DFT results

Pd6 Si4 Zr1 [P-6m2] by r2SCAN → lattice parameter along the a axis 7.127 Å, lattice parameter c 3.731 Å
C1 Hf2 Ru6 [Fm-3m] by r2SCAN → computed energy gap 0.00 eV
ordered K2.5Na0.5P [P3m1] by PBEsol (remark: doubtful: the gap is so narrow that the bands may be inverted) → orientationally averaged effective hole mass (harmonic average) 1.708 m0
UCuGa [P63/mmc] by PBEsol+SOC (remark: doubtful) → total magnetic moment per atom 0.00 μB per atom